{"compound": "β-Si3N4", "system": "complex formed by carbon substituting for nitrogen and aluminum substituting for silicon, charge +1, spin 1/2, on the N site with 3 Si at a mean 1.73 Å, about C1 symmetry, nucleus: N with 2 Si at 1.71 Å and 1 Al at 1.79 Å, 3.07 Å from the atom with the most spin", "method": "HSE06", "a_iso(¹⁴N) [MHz]": 9.52, "axial part b of the ¹⁴N hyperfine interaction (A∥ = a_iso + 2b) [MHz]": 2.94, "¹⁴N nuclear quadrupole coupling constant [MHz]": -1.62, "nuclear quadrupole coupling asymmetry η": 0.64, "Voronoi spin population of the atom [electrons]": 0.054, "site-projected net spin of s character (PAW sphere) [electrons]": 0.004}
{"compound": "the reaction Ru(acac)* → Ru(CH3C(O)CHC(CH2)O)* + H* on Ru(10-11)", "system": "acac: acetylacetonate", "method": "rev-vdW-DF2", "remark": "close to its periodic image, so may depend on the cell's size; the barrier may be too low, as DFT didn't follow the whole path", "d(C–H) at the transition state for the bond being cleaved [Å]": 1.50, "magnitude of the TS imaginary frequency with the slab atoms held fixed [cm^-1]": 861, "net Bader charge on the adsorbate in the activated complex [e]": -0.72, "zero-point vibrational energy correction to the forward reaction barrier [eV]": -0.14}
{"compound": "w-AlN:B with B at 8.33% of cation sites", "system": "(0001) film, +1% biaxial strain, one Al44B4N48 SQS, single-domain", "method": "LDA", "remark": "the same calculation in r2SCAN+rVV10 missed its lab check", "d33,eff of a clamped film along the film normal [pm/V]": 5.11}
{"compound": "Langmuir–Hinshelwood step MoF5* + AlH2* → MoF4* + AlH2F* on Mo(110)", "method": "r2SCAN+rVV10//rev-vdW-DF2", "remark": "this method puts whole depositions too far uphill", "energy change of the surface reaction, each species adsorbed on its own [eV]": -1.39}
{"compound": "P on Si's site with added H near the interface of SiO2 on Si(001)", "system": "3.7 Å into the Si from interface 1", "method": "TASK", "remark": "one site in one model; a metastable level in HSE06; its depth differs with its charge; the same calculation in HSE06 missed its lab check", "thermodynamic transition level ε(+2/+1) relative to the Si valence band maximum [eV]": 0.02}
{"compound": "Mo(CO) adsorbed on the Si-terminated (10-11) surface of hexagonal MoSi2", "method": "rev-vdW-DF2", "net atoms-in-molecules (AIM) charge of the adsorbate [e]": 0.07, "work function change upon adsorption at one adsorbate per 1.07 nm² [eV]": -0.02, "highest adsorbate normal-mode frequency (harmonic approximation) [cm^-1]": 1928}
{"compound": "H-MoSTe/WSe2 van der Waals bilayer (AbA CaC, upper layer ordered S-Mo-Te from the interface)", "system": "stacking written from the bottom layer up, anion sites capitalized, lattice mismatch fully accommodated by strain", "method": "optB86b-vdW", "remark": "not checked against measurements; sensitive to the choice of valence shells", "ΔE relative to AbA BcB stacking [meV per unit cell]": 9.67, "van der Waals gap (distance between facing atomic planes) [Å]": 3.082}
{"compound": "gas-phase reaction RuCpEt(CO)2 + H2 → RuCpH(CO)2 + C2H6", "method": "PBE0-D3(BJ)", "magnitude of the imaginary vibrational frequency at the first-order saddle point [cm^-1]": 1029, "transition-state H-H bond length (bond being broken) [Å]": 1.125, "r‡(Ru···C), breaking [Å]": 2.258, "forming C-H bond length in the transition state [Å]": 1.477, "forming Ru-H bond length in the transition state [Å]": 1.683}